Simulation summary

formula; symmetry; theory; formation energy [eV/atom]
Re-Os-Pd compound Re5Os3Pd4; P3m1, No. 156; r²SCAN; 0.0